Computed values

compound; space group; case; theory; remark; result
η-carbide-type Cr3Ti3O; -; -; r2SCAN; -; calculated bandgap energy 0.0 eV
Li2TlCa4InO8; P4mm; -; r2SCAN+rVV10; -; total magnetic moment per atom 0.0 Bohr magnetons per atom
Ba2OTe; P4/nmm; K on Ba's site; r2SCAN, against HSE06's band edges; -; "acceptor transition level of the dopant relative to the valence-band maximum 0.58 eV; deepest defect transition level, from the nearer of the VBM and CBM 0.58 eV"
Ti3N4H; Cm, no. 8; -; r2SCAN; -; total magnetic moment per atom 0.0 Bohr magnetons per atom
Mo2ZnO4; C2/c, no. 15; -; r2SCAN+U; -; total magnetic moment per atom 0.0 Bohr magnetons per atom
Co2Fe3As4; P42/m, no. 84; -; r2SCAN; -; "maximum local magnetic moment 3.01 Bohr magnetons; net magnetization 0.86 T; modulus of the electron spin polarization P(E_F) 3 %; energy advantage of parallel spin alignment over the best alternative arrangement 10 meV per magnetic atom"
WCu2La4O8Se2; Ccce, no. 68; -; HSE06; -; "calculated minimum direct band gap 2.00 eV; calculated band gap including spin-orbit coupling 1.90 eV"
TiSi2; I4/mmm, no. 139; -; r2SCAN; -; total magnetic moment per atom 0.0 Bohr magnetons per atom
Na5Fe4(AsO4)5(SeO4); I-4c2; -; HSE06; -; calculated bandgap energy 3.8 eV
AlPtSi; P42/mmc, no. 131; (112)-oriented surface; r2SCAN; -; surface energy per unit area 1.5 J/m²
SnCrF7; P21/c, no. 14; -; r2SCAN; -; "maximum local magnetic moment 2.38 Bohr magnetons; net magnetization 0.00 T; energy advantage of parallel spin alignment over the best alternative arrangement -14 meV per magnetic atom"
Gd2O3; Ia-3; -; r2SCAN; the magnetic order is undecided; total magnetic moment per atom 0.0 Bohr magnetons per atom
Fe2AgF7; P-1, no. 2; -; r2SCAN; -; "maximum local magnetic moment 3.99 Bohr magnetons; net magnetization 0.00 T; energy advantage of parallel spin alignment over the best alternative arrangement -114 meV per magnetic atom"
Al2InScO6; P2/m, no. 10; -; r2SCAN; -; "density ρ 4.47 g/cm^3; formation energy with respect to competing phases 39 meV atom⁻¹; cohesive energy (E_coh) 6.10 eV/atom"
La8Rb8Cs16H4OF42; P1, no. 1; (011)-oriented surface; r2SCAN; -; surface energy per unit area 0.3 J/m²
CuLu3O6; P-1, no. 2; -; r2SCAN+U+rVV10; -; "G 76 GPa; elastic modulus (E) 199 GPa"
SrBr2; P-3m1; Br vacancy; the study of a defect in DD-RSH-CAM (with r2SCAN+rVV10's lattice and size correction); -; "donor ionization energy of the anion vacancy relative to the conduction band edge from DD-RSH-CAM 2.13 eV; defect acceptor level above the VBM (DD-RSH-CAM) 6.60 eV; deepest defect level from the nearest band edge (DD-RSH-CAM) 2.13 eV"
CuCoMg2Sb2; P-4m2, no. 115; -; r2SCAN+rVV10; -; "density ρ 6.09 g/cm^3; formation energy with respect to competing phases 78 meV atom⁻¹; cohesive energy (E_coh) 3.29 eV/atom; DOS at E_F 0.40 per eV per atom"
Ag2Ga2Te3Se; C2; -; HSE06; -; calculated bandgap energy 1.3 eV
NiSr2NaCl3; P4/mmm, no. 123; neutral chlorine-site vacancy (V_{Cl}); r2SCAN+rVV10; -; change in total cell magnetization due to one vacancy 1 Bohr magnetons
Ca2ZrSnN4; P2/c; -; r2SCAN+D3; -; bulk elastic modulus 166 GPa
RhF3; R-3c; (11-20) surface; r2SCAN; -; surface energy per unit area 1.4 J/m²
Ta5N6; C2/m, no. 12; -; r2SCAN; -; "density ρ 13.47 g/cm^3; formation energy with respect to competing phases 107 meV atom⁻¹; cohesive energy (E_coh) 7.45 eV/atom; DOS at E_F 0.36 per eV per atom"
Ir2FeMg; Fm-3m, no. 225; -; r2SCAN; -; formation energy from the elements -0.3 eV/atom